DFT results

RPBE on rescaled r2SCAN geometries predicts that an unsupported (110) film with a thickness of 2.94 nm, made of MoSi2 in I4/mmm, no. 139 (13 atomic planes, ordered array of 5.6 O adatoms per nm² on the upper surface, at 300 K, current flow in the [1-1-1] direction) (remark: not checked against measurements) has a width-normalized ballistic conductance of 7.85 G₀/nm, a Sharvin conductance per unit area of 0.205 ×10¹⁵ S/m², a ballistic conductance per unit area normalised by its bulk value of 1.41, a bulk-normalized conductivity (CRTA, same τ as bulk) of 0.955 and a ballistic conductance normalized to the clean-film value in the same crystallographic direction of 0.923. BEEF-vdW on rescaled rev-vdW-DF2 geometries gives scandium substituted for one silicon atom 2.6 Å beneath the silicon-terminated (011) surface of RhSi with the MnP-type structure (axes chosen so that b < a < c) (remark: the same calculation in rev-vdW-DF2 missed its lab check on pure metals) a ΔE_sub (Sc from Sc(s), Si to Si(s)) of 0.08 eV and a segregation energy ΔE_seg referenced to a like site 4.2 Å beneath the surface (negative values favour this site) of -0.85 eV.